Calculated properties

[r2SCAN+rVV10] Te2SeO7 [Pmn2_1]: work of adhesion to Ag(001) by r2SCAN+rVV10 = 0.65 J/m², energy of the interface with Ag(001) by r2SCAN+rVV10 = 0.98 J/m², wetting ratio with Ag(001) by r2SCAN+rVV10 = 0.25
[r2SCAN+rVV10] Pm-3m YPd3(100) on P4mm BaTiO3(100): shortest distance across = 2.57 Å, interface dipole = -0.487 eV
[r2SCAN+rVV10 with HSE06 band edges] CdF2(110) (Fm-3m)/Ca3WO6(010) (P2_1/c) junction, fit 2: valence offset (film less substrate) = -2.55 eV, conduction offset (film less substrate) = -1.94 eV
[r2SCAN+rVV10 with HSE06 band edges] Li2S(110) (Fm-3m)/BaMgF4(010) (Cmc2_1) junction: valence offset (film less substrate) = 5.29 eV, conduction offset (film less substrate) = 0.151 eV